Simulation summary

Ta3MoNi2N (space group Fd-3m) by r2SCAN -> calculated band-gap energy 0.00 eV
InSiO3 (space group C2/c) by r2SCANh -> volume 12.7 A^3/atom
(0001)-oriented D8₈ Mn5Si3 surface by r2SCAN -> r²SCAN adsorption energy E_ads of molecularly adsorbed NH3 -1.22 eV
MoGa7Si8O28 (space group P1) by r2SCAN -> volumetric mass density 4.35 g/cc, signed distance to the hull of all other phases (positive above) 61 meV/atom, cohesive energy per atom 5.76 eV atom⁻¹